hexagonal BaGa3 (space group P6_3/mmc, hexagonal); r²SCAN; Ba-5d N(EF) per eV per Ba atom: 0.87; Ga-4s N(EF) per eV per Ga atom: 0.033; Ga-4p N(EF) per eV per Ga atom: 0.48
YMgTl (space group P-62m); r²SCAN; Y-4d N(EF) per eV per Y atom: 0.21; Tl-6s N(EF) per eV per Tl atom: 0.001; Tl-6p N(EF) per eV per Tl atom: 0.062
trigonal Cr2GeTe6 (space group P-31m, trigonal); r²SCAN+rVV10; Cr-3d N(EF) per eV per Cr atom: 0.22; Ge-4s N(EF) per eV per Ge atom: 0.10; Ge-4p N(EF) per eV per Ge atom: 0.15; Te-5s N(EF) per eV per Te atom: 0.014; Te-5p N(EF) per eV per Te atom: 0.55
orthorhombic SrMnIn4 (space group Cmcm, orthorhombic); r²SCAN; Sr-4d N(EF) per eV per Sr atom: 0.32; Mn-3d N(EF) per eV per Mn atom: 0.58; In-5s N(EF) per eV per In atom: 0.070; In-5p N(EF) per eV per In atom: 0.28